Calculated properties

Crystal; Symmetry; System; Method; Remark; Result
Nb5Pb; Cmmm; +1.2% shear strain between [001] and [100]; r²SCAN; -; "mean nearest-neighbour distance 2.839 angstrom; minimum first-shell coordination distance d_min of Pb 2.903 angstrom; maximum first-shell Pb–neighbour separation r_max 3.497 angstrom"
Ni2SiO4; Fd-3m, no. 227; -1.5% uniaxial strain along [111]; GGA-PBEsol; -; electron band mass 1.02 m₀
NiCo3Ta2Si4; P-4m2, no. 115; on the lattice of Hf2Co3NiSi4; HSE06; -; calculated electronic band gap 0.00 eV
AlScLu2O6; C2/m, no. 12; -1.5% uniaxial strain along [010]; r²SCAN+D3(BJ)-ATM; -; electron band mass 0.64 m₀
Pd9Mn7; I4/mmm, no. 139; at 6 GPa; r²SCAN; not the ground state; V/N 14.5 Å^3/atom
Au2SrP2; I4/mmm, no. 139; -; r²SCAN; -; formation enthalpy -0.49 eV atom⁻¹
SnSi2; P6422; -; vdW-DF3-opt1; -; V/N 21.4 Å^3/atom
V3Ag2; I4/mmm; -; GGA-PBEsol; -; formation enthalpy 0.13 eV atom⁻¹
PtCaAs2; Cmcm, no. 63; -; GGA-PBEsol; -; formation enthalpy -0.77 eV atom⁻¹
MnCu2I4; Fmm2, no. 42; -; PBEsol+DMFT; -; "highest long-lived on-site d-electron moment in the paramagnetic (PM) phase 4.872 μ_B; maximum instantaneous local moment of a d shell 4.885 μ_B"
GaHgCsF6; P312, no. 149; +4.5% shear strain between [11-20] and [1-100]; GGA-PBEsol; -; "strain energy per atom 0.893 meV/atom; stress in shear 0.380 GPa"
Cu5Ru3Nb8; P4mm, no. 99; -; GGA-PBEsol; -; bulk modulus B 205 GPa